DFT results

When interstitial C near the interface of SiO2 on 4H-SiC(1-100) (1.0 Å into the amorphous SiO2 from interface 2, bonded to 1 C + 1 O at charge +2, bonded to 1 C + 1 O + 1 Si at charge -2) is calculated with HSE06 (remark: one site in one model), the net spin magnetic moment in charge state +2 is 0.00 Bohr magnetons, the nearest-neighbor distance of the C atom, to O, charge state +2 is 1.183 Å and the IAO atomic charge of C for the defect in charge state +2 is 0.52 e.